r2SCAN gives H diffusion along the (10-13)[1-210] symmetric tilt grain boundary in hcp Ru (remark: this method missed its lab check) a segregation energy relative to the most stable site in bulk Ru (negative = favourable) of -0.24 eV.